DFT results

AgSnTeO6 [#15] / r2SCAN and HSE06 / strongest IR peak position 532 cm-1 / intensity of the strongest IR band 1539 km/mol / sum of IR intensities 6281 km/mol / highest infrared-active longitudinal optical mode frequency 709 cm-1
Gd3OsO7 [#38] / r2SCAN and HSE06 / strongest IR peak position 264 cm-1 / intensity of the strongest IR band 1712 km/mol / sum of IR intensities 12527 km/mol / highest infrared-active longitudinal optical mode frequency 842 cm-1
quartz-type boron arsenate [#152] / r2SCAN meta-GGA / strongest IR peak position 895 cm-1 / intensity of the strongest IR band 2448 km/mol / sum of IR intensities 5620 km/mol / highest infrared-active longitudinal optical mode frequency 1130 cm-1
alpha′-gallium(III) sulfide [#9] / r2SCAN meta-GGA / strongest IR peak position 308 cm-1 / intensity of the strongest IR band 395 km/mol / sum of IR intensities 1609 km/mol / highest infrared-active longitudinal optical mode frequency 429 cm-1; vs experiment: Ga2S3 (γ, F-43m): zone-centre LO phonon 10.8 THz, or 360 cm⁻¹ (298 K, infrared reflectivity)
Cu3Nb2O8 [#2] / r2SCAN and HSE06 / strongest IR peak position 601 cm-1 / intensity of the strongest IR band 2651 km/mol / sum of IR intensities 11329 km/mol / highest infrared-active longitudinal optical mode frequency 911 cm-1
Ag3SbS4 [#31] / r2SCAN meta-GGA / strongest IR peak position 335 cm-1 / intensity of the strongest IR band 359 km/mol / sum of IR intensities 1484 km/mol / highest infrared-active longitudinal optical mode frequency 364 cm-1
antipovite (Cu5O2(PO4)2) / r2SCAN and HSE06 / strongest IR peak position 1124 cm-1 / intensity of the strongest IR band 2149 km/mol / sum of IR intensities 10046 km/mol / highest infrared-active longitudinal optical mode frequency 1197 cm-1
MgZnO2 [#156] / r2SCAN meta-GGA / strongest IR peak position 405 cm-1 / intensity of the strongest IR band 742 km/mol / sum of IR intensities 2015 km/mol / highest infrared-active longitudinal optical mode frequency 666 cm-1
Ba2FeV2O8(OH) [P21/m] / r2SCAN+U and HSE06 / strongest IR peak position 3331 cm-1 / intensity of the strongest IR band 2469 km/mol / sum of IR intensities 13480 km/mol / highest infrared-active longitudinal optical mode frequency 3356 cm-1
Sb3AsS6 [#36] / r2SCAN+rVV10 and r2SCAN / strongest IR peak position 259 cm-1 / intensity of the strongest IR band 1423 km/mol / sum of IR intensities 4420 km/mol / highest infrared-active longitudinal optical mode frequency 376 cm-1
CsLuW2O8 [#13] / r2SCAN meta-GGA / strongest IR peak position 637 cm-1 / intensity of the strongest IR band 1607 km/mol / sum of IR intensities 9362 km/mol / highest infrared-active longitudinal optical mode frequency 978 cm-1
Ba2MnGe2O7 [P-421m] / r2SCAN+U and HSE06 / strongest IR peak position 306 cm-1 / intensity of the strongest IR band 1499 km/mol / sum of IR intensities 6231 km/mol / highest infrared-active longitudinal optical mode frequency 853 cm-1
Mg2CdZn2S5 [#119] / r2SCAN meta-GGA / strongest IR peak position 262 cm-1 / intensity of the strongest IR band 835 km/mol / sum of IR intensities 3207 km/mol / highest infrared-active longitudinal optical mode frequency 416 cm-1
ZrSnF6 [P2/c] / r2SCAN+rVV10 and r2SCAN / strongest IR peak position 397 cm-1 / intensity of the strongest IR band 742 km/mol / sum of IR intensities 3787 km/mol / highest infrared-active longitudinal optical mode frequency 590 cm-1
tetragonal Ruddlesden-Popper Sr3Hf2O7 [I4/mmm] / r2SCAN meta-GGA / strongest IR peak position 601 cm-1 / intensity of the strongest IR band 3379 km/mol / sum of IR intensities 12189 km/mol / highest infrared-active longitudinal optical mode frequency 752 cm-1
zinc selenide [#160] / r2SCAN meta-GGA / strongest IR peak position 205 cm-1 / intensity of the strongest IR band 162 km/mol / sum of IR intensities 339 km/mol / highest infrared-active longitudinal optical mode frequency 249 cm-1; vs experiment: ZnSe (zincblende, F-43m): zone-centre LO phonon 251 cm⁻¹
Ag4InF7 [P-1] / r2SCAN meta-GGA / strongest IR peak position 354 cm-1 / intensity of the strongest IR band 505 km/mol / sum of IR intensities 2353 km/mol / highest infrared-active longitudinal optical mode frequency 581 cm-1
Cd3SeS2 [Fdd2] / r2SCAN+rVV10 and r2SCAN / strongest IR peak position 247 cm-1 / intensity of the strongest IR band 286 km/mol / sum of IR intensities 1483 km/mol / highest infrared-active longitudinal optical mode frequency 297 cm-1
Mg(H2PO4)2·2H2O [#14] / r2SCAN+rVV10 and r2SCAN / strongest IR peak position 3048 cm-1 / intensity of the strongest IR band 4899 km/mol / sum of IR intensities 25352 km/mol / highest infrared-active longitudinal optical mode frequency 3430 cm-1
collinsite (Ca2Mg(PO4)2·2H2O) / r2SCAN meta-GGA / strongest IR peak position 3205 cm-1 / intensity of the strongest IR band 4975 km/mol / sum of IR intensities 19739 km/mol / highest infrared-active longitudinal optical mode frequency 3288 cm-1
Au2O(SeO3)2 [Pba2] / r2SCAN+rVV10 and r2SCAN / strongest IR peak position 658 cm-1 / intensity of the strongest IR band 2661 km/mol / sum of IR intensities 6434 km/mol / highest infrared-active longitudinal optical mode frequency 811 cm-1
CsPrS2 [#194] / r2SCAN+rVV10 and r2SCAN / strongest IR peak position 166 cm-1 / intensity of the strongest IR band 1232 km/mol / sum of IR intensities 1568 km/mol / highest infrared-active longitudinal optical mode frequency 281 cm-1
pyrochlore Lu2V2O7 [#227] / PBEsol+U / strongest IR peak position 370 cm-1 / intensity of the strongest IR band 7182 km/mol / sum of IR intensities 18863 km/mol / highest infrared-active longitudinal optical mode frequency 683 cm-1
MgMnVF6 [#102] / r2SCAN+U and HSE06 / strongest IR peak position 435 cm-1 / intensity of the strongest IR band 758 km/mol / sum of IR intensities 2250 km/mol / highest infrared-active longitudinal optical mode frequency 565 cm-1
Zn3MnSe4 [#121] / r2SCAN and PBEsol+U / strongest IR peak position 199 cm-1 / intensity of the strongest IR band 660 km/mol / sum of IR intensities 1368 km/mol / highest infrared-active longitudinal optical mode frequency 246 cm-1
BaScSe2F [#123] / r2SCAN meta-GGA / strongest IR peak position 178 cm-1 / intensity of the strongest IR band 1212 km/mol / sum of IR intensities 2861 km/mol / highest infrared-active longitudinal optical mode frequency 438 cm-1
MgVO3 [#62] / r2SCAN+U and HSE06 / strongest IR peak position 237 cm-1 / intensity of the strongest IR band 1477 km/mol / sum of IR intensities 8380 km/mol / highest infrared-active longitudinal optical mode frequency 867 cm-1
CaTi3O7 [#62] / r2SCAN meta-GGA / strongest IR peak position 514 cm-1 / intensity of the strongest IR band 1622 km/mol / sum of IR intensities 9963 km/mol / highest infrared-active longitudinal optical mode frequency 1041 cm-1
TaVO4 [#14] / r2SCAN+U and HSE06 / strongest IR peak position 523 cm-1 / intensity of the strongest IR band 1331 km/mol / sum of IR intensities 9109 km/mol / highest infrared-active longitudinal optical mode frequency 817 cm-1
Ca2ZrSi4O12 [#11] / r2SCAN meta-GGA / strongest IR peak position 910 cm-1 / intensity of the strongest IR band 2071 km/mol / sum of IR intensities 16670 km/mol / highest infrared-active longitudinal optical mode frequency 1199 cm-1
W3MoSe2S6 [P-6m2] / r2SCAN+rVV10 and r2SCAN / strongest IR peak position 379 cm-1 / intensity of the strongest IR band 35.6 km/mol / sum of IR intensities 95.2 km/mol / highest infrared-active longitudinal optical mode frequency 468 cm-1
SnGe2Se3 [#156] / r2SCAN+rVV10 and r2SCAN / strongest IR peak position 86 cm-1 / intensity of the strongest IR band 3226 km/mol / sum of IR intensities 4269 km/mol / highest infrared-active longitudinal optical mode frequency 202 cm-1